- monoclinic ScSiO (C2/m, No. 12), lattice fixed to that of LaSiO: TM D(E) averaged from about 0.2 eV below to about 0.2 eV above E_F 0.216 states/eV per atom
- monoclinic ordered In0.5Al1.5NAs (Cm, No. 8), under 3 GPa: DFT-PBEsol atomic volume 16.4 Å³/atom